DFT results

Li2ZnGeO4 (space group Pmn21, No. 31) was studied in r²SCAN, where its number of electrons in occupied 2p states per O atom equals 5.2 and its centroid of the occupied O 2p PDOS (E_VBM = 0) equals -1.90 eV.
Within r²SCAN, cuprostibite (Cu2Sb) is found to have a number of electrons in occupied 3d states per Cu atom of 9.8, a centre of gravity of the occupied Cu 3d states with respect to the Fermi energy of -3.38 eV, a number of electrons in occupied 5s states per Sb atom of 1.8, a centre of gravity of the occupied Sb 5s states with respect to the Fermi energy of -9.69 eV, a number of electrons in occupied 5p states per Sb atom of 3.8 and a centre of gravity of the occupied Sb 5p states with respect to the Fermi energy of -3.83 eV.
Within r²SCAN, Ti2CoIn (space group C2/m, No. 12) is found to have a relative change in magnetic moment per unit volumetric strain, (dM/M)/(dV/V) of 3.93 and a modulus of hydrostatic compression of 110 GPa.
Within r2SCAN+rVV10, C16H16CuN4O8 (space group P-1, No. 2) is found to have a mean Cu spin moment together with the spin it induces in its surroundings of 1 μB.